* NiRhRu₄ (P3m1, No. 156), at 5 GPa: GGA-PBEsol DOS near EF (about ±0.2 eV) 0.998 states/eV per atom
* Ag₂Sr₂PSb (P-6m2, No. 187), at 1 GPa: DFT-LDA DOS near EF (about ±0.2 eV) 0.041 states/eV per atom
* InCuPd₄ (F-43m, No. 216): DFT-LDA DOS near EF (about ±0.2 eV) 0.588 states/eV per atom
* B2 RuHf, +3% [111] uniaxial strain: LAK DOS near EF (about ±0.2 eV) 0.155 states/eV per atom, average vF 7.259 10⁵ m/s, ΔE vs. the undeformed cell 10.44 meV per atom, σ (uniaxial, tension positive) 6.355 GPa
* C₂Si₃ (Imma, No. 74), at 3 GPa: GFN1-xTB (tight binding) (remark: doubtful: it relaxed to a cell whose proportions differ from the given one's by over 8%) DOS near EF (about ±0.2 eV) 0.208 states/eV per atom
* ScTi₂N (R3m, No. 160), lattice parameters set to Ti₂InN values: r²SCAN DOS near EF (about ±0.2 eV) 0.741 states/eV per atom, average vF 2.270 10⁵ m/s
* AlNiPtMn (F-43m, No. 216), at 4 GPa: GGA-PBEsol DOS near EF (about ±0.2 eV) 0.595 states/eV per atom, average vF 4.794 10⁵ m/s, spin polarization ratio near the Fermi energy -29.52 %, largest single-site spin moment (m_max) 3.468 Bohr magnetons
* PrRbSe₂ (R-3m, No. 166), at 1.5 GPa: GGA-PBEsol (remark: doubtful) DOS near EF (about ±0.2 eV) 2.126 states/eV per atom